First-principles data

* ScNi3Zn2 (P6/mmm): DFT-PBE energy of formation -0.34 eV per atom
* CaScO3 (Pnma): DFT (r2SCAN) energy of formation -3.04 eV per atom